- GeHfO4 (F-43m, cubic), indium incorporated on the hafnium sublattice (In_{Hf}), 1 out of 4: PET-OMat-S (machine-learned potential) substitution energy 8.3 eV